Computed values

Formula, System, Functional, Remark, Result
adsorbate layer of NH3 on Al3Ta(110) with Al termination, 1.4 nm² of surface per periodic cell, harmonic free energies on RPBE//rev-vdW-DF2, "not checked against measurements; rough, and ignores reactions", equilibrium coverage at 200 °C and 10 Pa NH3 0.0 per nm²; equilibrium coverage at 300 °C and 10 Pa NH3 0.0 per nm²; equilibrium coverage at 400 °C and 10 Pa NH3 0.0 per nm²
amorphous InGaZnO4 (cooled at 270 K/ps), "Ga atom (with a share of the trapped electrons; neighbours O at 1.84, 1.91 and 1.95 Å; nearest metal Ga at 2.46 Å; 3.04 Å from the defect) at interstitial H (charge -1; as a hydroxyl; nearest metals Zn at 2.6 Å, In at 2.6 Å, In at 2.7 Å, Ga at 3.0 Å and In at 3.4 Å)", r2SCAN, "a learned potential made the glass; metals trap two of the electrons, and in HSE06 such forms are almost never as stable as charge +1", increase in s-electron count within the atomic sphere relative to the same atom without the defect 0.11